Simulation summary

compound, space group, system, method, remark, result
Rb2Ag2ZrSe2Te2, "C2, No. 5", "neutral selenium monovacancy (V_Se), 36-atom supercell", r²SCAN, -, calculated maximum bandgap in the neighbourhood of the Fermi energy 1.773 eV; calculated HOMO-LUMO energy gap ΔE_HL 1.773 eV
Cs6OTe2, "Fm-3m, No. 225", "substitutional arsenic on the tellurium site (As_Te), with 25% arsenic", DD-r2SCANH, "doubtful: the run may have ended in a false, metastable or unconverged electronic or spin state", calculated maximum bandgap in the neighbourhood of the Fermi energy 1.206 eV; calculated HOMO-LUMO energy gap ΔE_HL 0.000 eV
Y2Sc3AlN6, Pm, "P substituting for N (site 1 of 6), 1 in 12", HISS, -, calculated maximum bandgap in the neighbourhood of the Fermi energy 1.554 eV; calculated HOMO-LUMO energy gap ΔE_HL 1.554 eV
KTcCl3, Cc, "neutral K vacancy (site 1 of 2), 40-atom cell", HSE06, -, calculated maximum bandgap in the neighbourhood of the Fermi energy 1.288 eV; calculated HOMO-LUMO energy gap ΔE_HL 1.197 eV; net spin magnetic moment per cell 1 μB; largest local magnetic moment (spin contribution) 0.708 μB